a van der Waals stack of two oppositely oriented PtSe<sub>2</sub> monolayers in the AbC AcB arrangement (under a normal load of 4 GPa, stacking sequence read from the bottom, uppercase = anion) was studied in rev-vdW-DF2 with spin-orbit coupling (remark: not checked against measurements), where its interlayer electrostatic potential difference (top minus bottom, averaged over each layer's atoms) equals 108.3 mV. rhombohedral-stacked bilayer BN (Ab Bc from bottom to top) (under a normal load of 4 GPa, stacking sequence read from the bottom, uppercase = anion) was studied in rev-vdW-DF2 with spin-orbit coupling (remark: not checked against measurements), where its interlayer electrostatic potential difference (top minus bottom, averaged over each layer's atoms) equals 236.4 mV.